Calculated properties

compound & case & theory & remark & result \\
\hline
zinc interstitial near the heterointerface of an amorphous Al2O3 film on amorphous InGa3Zn2O8 & 5.8 Å into the amorphous InGa3Zn2O8 from interface 1, bonded to 3 O at charge +2, Fermi level at the VBM of amorphous InGa3Zn2O8, against hcp Zn & HISS & one site in one model; a hybrid's energy for a metal is a doubtful reference; not checked against measurements & ΔHf (q = +2) -6.35 eV \\
one H sitting in an O vacancy of amorphous Sn-Zn oxide having Sn:Zn = 2:1 & site-averaged, EF at the CBM, relative to ½O2 and ½H2 & HSE06 (relaxed in HSE06) & a learned potential made the glass; not checked against measurements; some of its traps are shallow in r2SCAN, and may ionise in a larger cell; at some sites another trap is over 1 eV lower & charged-state formation energy (q = -1) 4.20 eV \\
SiHI2 on the Si-terminated (110) surface of Mo3Si precovered with 7.4 Br/nm² & A = 1.35 nm² & optB88-vdW//rev-vdW-DF2 & the same calculation in rev-vdW-DF2 missed its lab check on clean surfaces; the layer rearranges into a higher form than its reference, and a lower one may exist; an adsorbed state may be short-lived & reaction energy to form it from the gases HI, SiH4 and H2 -0.92 eV; ΔE_ads relative to the clean surface (positive = weaker adsorption) 2.40 eV \\
substitutional N on an O site near the amorphous HfO2/amorphous SiO2 interface & 1.3 Å into the amorphous HfO2 from interface 1, at a site bonded to 3 Hf, Fermi level at the VBM of amorphous HfO2, against N2 molecules and O2 molecules & DFT-HSE06 & one site in one model; includes a wider rearrangement of the stack; not converged with the cell's size; an unsure charge correction; not checked against measurements & ΔHf (q = +5) -4.16 eV \\
SiCl2N(CH3)2 adsorbed on Sc/Si-terminated ScSi(010) (axes c < a < b) & - & rev-vdW-DF2 & this method missed its lab check; some starts fell apart, so it may be short-lived & formation energy with gas-phase CH4, NH3, SiH4, HCl and H2 molecules as reference -2.53 eV \\
In on Hf's site near the interface of amorphous HfO2 on amorphous InGaZn4O7 & 2.0 Å into the amorphous HfO2 from interface 2, at a site bonded to 8 O, Fermi level at the VBM of amorphous InGaZn4O7, against tetragonal In and hcp Hf & DFT-HSE06 & one site in one model; a hybrid's energy for a metal is a doubtful reference; not checked against measurements & ΔHf (q = +1) 6.62 eV \\
Al(CH3CH(CH2)CH3)Cl adsorbed on Al/Ru-terminated RuAl(110) & - & optB88-vdW//rev-vdW-DF2 & the same calculation in rev-vdW-DF2 missed its lab check & ΔE_form (ref. Al(s), CH4(g), HCl(g), H2(g)) -0.83 eV \\
TiCl on the Al-terminated (110) surface of Al3Ti precovered with 10.7 C/nm² & A = 1.4 nm² & RPBE//rev-vdW-DF2 & the same calculation in rev-vdW-DF2 missed its lab check on clean surfaces; the surface itself rearranges; an adsorbed state may be short-lived; the layer has a lower arrangement that the search missed; may include a further rebuilding of the surface & E_form (ref. Ti(s), HCl(g), H2(g)) -3.50 eV \\
Cp adsorbed on Al/Cu-terminated θ-CuAl2(101) & - & r²SCAN+rVV10//rev-vdW-DF2 & the same calculation in rev-vdW-DF2 missed its lab check & ΔEf [CH4(g)/H2(g) reference] 5.76 eV \\
Ge vacancy near the interface between SiO2 and relaxed Si0.25Ge0.75(001) & 2.1 Å into the Si0.25Ge0.75 from interface 2, site bonded to 2 Ge and 2 Si, Fermi level set to the Si0.25Ge0.75 valence-band maximum, relative to Ge & DFT-r2SCAN & one site in one model; not converged with the cell's size; not checked against measurements & ΔHf (q = +1) 3.01 eV; ΔHf (q = 0) 2.60 eV \\
cyclo[C(CH3)CH2CH2CH2CH2] adsorbed on Rh(100) & - & RPBE//rev-vdW-DF2 & the same calculation in rev-vdW-DF2 missed its lab check & ΔEf [CH4(g)/H2(g) reference] 6.06 eV \\
substitutional fluorine impurity (F_O) in an amorphous oxide of In and Zn in the atomic ratio 1:2 & site-averaged, EF at the CBM, relative to ½F2 and ½O2 & HISS & a learned potential made the glass; not checked against measurements; some sites trap no further electrons & charged-state formation energy (q = +1) -1.09 eV \\